Formula & Symmetry & System & Functional & Remark & Result \\
\hline
initially bare GaN(10-10), after replacing 2.0 N per nm² by 3 Br each & - & removal of one surface atom as GaBr3(g), 0.99 nm² cell & HSE06//r2SCAN+rVV10 & not checked against measurements; an upper bound & removal energy (at the easiest site found, with any ligands taken from the surface) 3.41 eV \\
rutile-structured TiO2 with 1 boron substituted for titanium and 1 interstitially incorporated hydrogen per 16 formula units & - & most stable of the configurations tested, unstressed, P1 space group & DFT-PBEsol & not checked against measurements; the rutile cell can't hold a distortion that may lower it & computed band gap 1.96 eV \\
aqueous-phase reaction of two molecules of HF with the low-k SiCOH model cluster Si(OH)2F–CH3 that breaks the Si–C bond & - & associative mechanism, 3 additional explicit waters, preformed etchant complex at 1 mol/L & r2SCAN-D4/SMD//B3LYP-D4 & this method missed its lab check & Gibbs energy of the reactant complex relative to the separated reactants (25 °C) 13.5 kJ/mol; Gibbs energy of the first transition state relative to the separated reactants (Si-F forms, 25 °C) 49.3 kJ/mol; Gibbs energy of the first intermediate relative to the separated reactants (adduct, 25 °C) 31.1 kJ/mol; Gibbs energy of the second transition state relative to the separated reactants (Si-F forms and 2 H transfers, 25 °C) 86.3 kJ/mol; Gibbs energy of the second intermediate relative to the separated reactants (adduct, 25 °C) 30.2 kJ/mol; Gibbs energy of the third transition state relative to the separated reactants (Si-C breaks and H transfer, 25 °C) 125.9 kJ/mol \\
single Au atom adsorbed on the Al(111) surface at a biaxial tensile strain of 3% & - & - & RPBE & not checked against measurements & hopping diffusion barrier in the easiest direction 0.110 eV; barrier for exchange with a surface atom 0.343 eV \\
the gas-phase oxidative addition IrCp + CH3CH2I → Ir(C2H5)CpI & - & - & collision theory for hard spheres 5 Å across & not checked against measurements; no saddle was found, and the real rate may be far lower; needs a change of spin, so may be far slower; may be far slower at low pressure; backside and radical paths weren't searched & log10 of an upper bound on the rate constant in cm³ molecule⁻¹ s⁻¹ (100 °C, singlet path, high-pressure limit) -9.6; log10 of an upper bound on the rate constant in cm³ molecule⁻¹ s⁻¹ (200 °C, singlet path, high-pressure limit) -9.6; log10 of an upper bound on the rate constant in cm³ molecule⁻¹ s⁻¹ (300 °C, singlet path, high-pressure limit) -9.6; log10 of an upper bound on the rate constant in cm³ molecule⁻¹ s⁻¹ (400 °C, singlet path, high-pressure limit) -9.5 \\
a regular Si-O bond near the interface of amorphous La2O3 on amorphous SiO2 & - & 2.7 Å into the amorphous SiO2 from interface 1, total charge 0, reaction: Si-O + NH3 → Si-NH2 + H-O & r2SCAN+rVV10 + transition-state theory with a kT/h prefactor & one path at one site in one model; not checked against measurements & log10 of the zero-point-corrected forward rate per second (at 125 °C) -18.9; log10 of the zero-point-corrected forward rate per second (at 400 °C) -5.7; log10 of the zero-point-corrected reverse rate per second (at 125 °C) -18.1; log10 of the zero-point-corrected reverse rate per second (at 400 °C) -5.2 \\
VN & #187 & In diffusion via vacancies, V-site substitutional–vacancy pair, vacancy also on the V site & optB86b-vdW on r2SCAN geometries & the same calculation in r2SCAN missed its lab check; a structure wasn't relaxed in its final electronic state & activation energy of diffusion at a fixed vacancy concentration 1.94 eV \\
hexagonal La2O3 & #164 & F atom occupying an O lattice site paired with an Y atom occupying a La lattice site, charge +1, on the O site with 6 La at 2.73 Å, atom: O with 1 Y at 2.20 Å and 3 La at 2.37 to 2.45 Å, 2.2 Å from the defect & HSE06 ΔSCF on r2SCAN geometries & such values missed their lab check & core-level O 1s binding-energy shift (relative to the same site in the perfect crystal) 0.20 eV; core-level O 1s binding-energy shift (relative to the mean over O's sites in the perfect crystal) 0.33 eV \\
4H-SiC & P63mc & Mg on Si's site next to interstitial C, 4H polytype, charge -1, spin 1/2, on the quasi-cubic site of Si, about Cs symmetry, nucleus: C with 1 C at 1.27 Å, 2 Si at 1.79 to 1.95 Å and 1 Mg at 2.22 Å, part of the defect and with the most spin, mean of 2 alike & r2SCAN on HSE06 geometries & - & net spin on the atom (in its Voronoi cell) 0.275 electrons \\
baddeleyite (ZrO2) & - & La atom occupying a Zr lattice site paired with a Sc atom occupying a Zr lattice site, charge -1, spin 1/2, about C1 symmetry, nucleus: Zr with 7 O at 2.06 to 2.23 Å, 3.11 Å from the atom with the most spin & r2SCAN on HSE06 geometries & this charge is never the stable one & quadrupole coupling eQVzz/h of ⁹¹Zr -19.4 MHz; net spin on the atom (in its Voronoi cell) -0.005 electrons \\
baddeleyite-type HfO2 & - & Al atom occupying a Hf lattice site paired with a La atom occupying a Hf lattice site, charge -1, spin 1/2, about C1 symmetry, nucleus: O with 3 Hf at 2.05 to 2.12 Å, 4.76 Å from the atom with the most spin & r2SCAN on HSE06 geometries & this charge is never the stable one & quadrupole coupling eQVzz/h of ¹⁷O -0.51 MHz; net spin on the atom (in its Voronoi cell) 0.022 electrons \\
MoF6(ads) → MoF5(ads) + F(ads) on Mo(321) at a CH3 precoverage of 5.4 nm⁻² & - & 1.11 nm² surface supercell & RPBE//rev-vdW-DF2 & it may split as it lands; further bonds break past the saddle & activation barrier from the adsorbed reactant 0.00 eV \\
gaseous MoBr(CO)2 & - & name: bromodicarbonylmolybdenum & G0W0@ωB97X-D3(BJ)//ωB97X-D3(BJ) & not checked against measurements; a ground state's spin is unsure & binding energy of occupied level 7 (counted from the highest, with levels of like energy grouped) 11.5 eV; binding energy of occupied level 8 (counted from the highest, with levels of like energy grouped) 11.7 eV; binding energy of occupied level 9 (counted from the highest, with levels of like energy grouped) 15.2 eV; binding energy of occupied level 10 (counted from the highest, with levels of like energy grouped) 15.6 eV; binding energy of occupied level 11 (counted from the highest, with levels of like energy grouped) 16.0 eV; binding energy of occupied level 12 (counted from the highest, with levels of like energy grouped) 16.5 eV \\
gaseous Mo(NHSiH2NHSiH2N(CH3)2)(N(CH3)2)3 & - & - & ωB97M-V//ωB97X-D3(BJ) & - & ground-state spin multiplicity 1 \\
Co(CH2CHCH2)(CO)3(a) → Co(CH2CHCH2)(CO)2(a) + CO(a) on Si-terminated CoSi2(111) with 5.4 adsorbed CH3 per nm² & - & 1.49 nm² surface supercell & harmonic transition-state theory on optB88-vdW//rev-vdW-DF2 & the same calculation in rev-vdW-DF2 missed its lab check on clean surfaces' barriers; the surface itself rearranges; only an estimate, as no saddle converged; may be too fast, as any rise to the separated fragments isn't counted & log10 of the forward rate constant in s⁻¹ (200 °C) 1.6; log10 of the forward rate constant in s⁻¹ (300 °C) 3.6; log10 of the forward rate constant in s⁻¹ (400 °C) 5.0 \\
a free-standing (110) film of 8 cation layers cut from polar orthorhombic (Pca21) Hf0.5Zr0.5O2 & - & polar axis c, Hf and Zr in alternate planes, with 1 × (O added as a peroxide) on each face per 37 Å² cell & LDA on r2SCAN+rVV10 geometries & not checked against measurements & surface energy (mean of both faces, relative to the crystal and free O2 at 0 K) 1.66 J/m²; energy relative to the bulk monoclinic (P21/c) phase and free O2 at 0 K 519.2 meV per cation; energy of the crystal that it was cut from relative to the bulk monoclinic (P21/c) phase 43.9 meV per cation; energy change from the bare film (per O added as a peroxide, taking up O2, negative if favorable) -0.296 eV; magnitude of the difference between its faces' vacuum levels 0.01 eV \\
gas-phase dissociation SeMePh⁻ (in loosely held pieces) → SePh⁻ + CH3 & - & - & ωB97M-V//ωB97X-D3(BJ) & not checked against measurements; the ion is at best metastable & dissociation energy at 0 K 0.09 eV \\
otherwise uncovered GaP(110) & - & reaction AsH3(g) + CH3* → AsH2* + CH4(g) (exchange with a surface group; the molecule's H atom bonds to the surface group's C atom, and the rest of the molecule stays on the surface) at a surface Ga atom, one P neighbour carrying H, 1.25 nm² slab cell & r2SCAN+rVV10 & - & zero-point correction to the activation barrier (from the adsorbed state) -0.07 eV; zero-point correction to the transition-state energy (relative to the separated reactants) -0.01 eV; zero-point correction to the adsorption energy before reaction 0.06 eV; zero-point correction to the reaction energy (from the separated reactants to the separated products) 0.07 eV \\
water-phase oxidation of Ge-H in the SiGe model cluster GeH2(SiH3)-H by H2O2 with NH3 & - & 3 additional explicit water molecules, 1 M preassociated etchant, single-step oxidation & ωB97M-V/C-PCM//B3LYP-D4 & this method missed its lab check; probably too high, as this functional overestimates saddles with a long O-O bond & Gibbs energy of the transition state relative to the separated reactants (Ge-O forms, H-O forms, Ge-H breaks, O-O breaks and H transfer, 25 °C) 170.5 kJ/mol \\
W diffusion along the coincidence interface of Mo(110) with Ti-terminated TiN(111) & - & matched at 14:13 surface cells, rotated by 0.8°, TiN strained by 0.2% and -2.7% & DFT-r2SCAN & this method missed its lab check; an idealized interface & activation energy including any defect formation (along [-111]) 4.40 eV; activation energy including any defect formation (along [1-12]) 4.40 eV; activation energy in the easiest direction minus the bulk's -0.31 eV; activation energy in the easiest direction minus the bulk's, plus the segregation energy -0.31 eV \\
Si & - & In on a lattice site paired with a Cr interstitial defect, charge 0, spin 5/2, about C3v symmetry, nucleus: Cr with 9 Si at 2.50 to 2.81 Å and 1 In at 2.64 Å, part of the defect and with the most spin & PBEsol on HSE06 geometries & not checked against measurements & quadrupole coupling eQVzz/h of ⁵³Cr 1.39 MHz \\
MgO & - & N atom occupying an O lattice site paired with a Ti atom occupying a Mg lattice site, charge-state-specific ground-state geometry & DFT-HSE06 & not checked against measurements & transition level above valence band (+1/0) 4.06 eV; pressure coefficient of the transition level's height above the valence band (+1/0) 9 meV/GPa; pressure coefficient of the transition level's depth below the conduction band (+1/0) 56 meV/GPa \\
α-Al2O3 & #167 & Mg atom occupying an Al lattice site paired with a N atom occupying an O lattice site, charge +3, spin 1/2, about C1 symmetry, nucleus: O with 1 N at 1.35 Å and 3 Al at 1.97 to 2.15 Å, 1.35 Å from the atom with the most spin & r2SCAN on HSE06 geometries & in a test radical the isotropic part was over 25% off the all-electron value & isotropic ¹⁷O hyperfine coupling a -18.5 MHz; axial ¹⁷O hyperfine coupling b (A∥ = a + 2b) -19.6 MHz \\
AlN & - & Pd atom occupying an Al lattice site, charge 0, spin 3/2, about C3v symmetry, nucleus: N with 4 Al at 1.88 to 1.90 Å, 4.8 Å from the atom with the most spin, mean of 6 alike & r2SCAN on HSE06 geometries & - & quadrupole coupling eQVzz/h of ¹⁴N -0.12 MHz; net spin on the atom (in its Voronoi cell) 0.017 electrons \\